[DFT (r2SCAN)] HgCdO2 in C2/m: computed minimum direct energy gap = 0.98 eV